{"compound": "Y₃CuZnAg", "space_group": "No. 139", "method": "HSEsol", "remark": "doubtful: the k-mesh, or the interpolation on it, may be too coarse", "E_mix (ref. Y₃CuZn₂ and Y₃CuAg₂, both P4/mmm) [meV atom⁻¹]": 7.838}
{"compound": "Mg₂OsRuO₈", "space_group": "No. 3", "method": "SOGGA", "density of states within about 0.4 eV of the Fermi energy [states/eV per atom]": 0.504, "spin polarization near the Fermi level [%]": 0.70, "highest spin moment of any atom [μ_B]": 1.272}
{"compound": "Y₄Ni₂SnGe₄", "space_group": "No. 2", "method": "HISS", "density of states within about 0.4 eV of the Fermi energy [states/eV per atom]": 0.272}
{"compound": "Ga₄Te₂SeS", "system": "neutral gallium vacancy (V(Ga)) (site 6 of 8) in a sheet, supercell size: 32 atoms", "method": "hybrid DFT (HSE06)", "calculated ε(lowest unoccupied) − ε(highest occupied) [eV]": 0.000}
{"compound": "AuCoS₂(101̄0) slab", "space_group": "No. 166", "system": "film 4.8 angstroms in thickness", "method": "DFT (r2SCAN)", "remark": "doubtful", "calculated band gap Eg [eV]": 0.0}
{"compound": "Sr₅IrSnN₂", "space_group": "No. 123", "system": "neutral nitrogen vacancy (V(N)), 36-atom supercell, elemental reference states", "method": "DFT (r2SCAN)", "remark": "not the ground state", "formation energy E_f [eV]": 2.5}
{"compound": "CsLiSeO₄", "space_group": "No. 216", "method": "DFT (r2SCAN)", "cell parameter a [Å]": 8.136}
{"compound": "NaLaTi2O6", "space_group": "Pmn21", "system": "neutral Li interstitial, 40-atom cell, from the pure elements", "method": "hybrid DFT (HSE06)", "remark": "doubtful: it includes the strain energy of another functional's geometry", "formation energy E_f [eV]": 0.4}